* gaseous In2(dmae)2(Me)4 in the saturated vapor over solid In2(dmae)2(Me)4, molecular crystal, space group Pna21: r2SCAN+rVV10//rev-vdW-DF2 (remark: the same calculation in rev-vdW-DF2 missed its lab check on differences between like compounds; melting and decomposition are ignored) mole fraction at the temperature giving a vapor pressure of 1 Torr 1
* gaseous Ce2(OtBu)8 in the saturated vapor over solid Ce2(OtBu)8, molecular crystal, space group P21/c, 2 formula units per primitive cell: r2SCAN-D4//rev-vdW-DF2 (remark: the same calculation in rev-vdW-DF2 missed its lab check on differences between like compounds; melting and decomposition are ignored; this method overstates metal-organics' vapor pressures, on average over tenfold; a very soft mode may overstate the entropy and pressure) mole fraction at the temperature giving a vapor pressure of 1 Torr 0.0021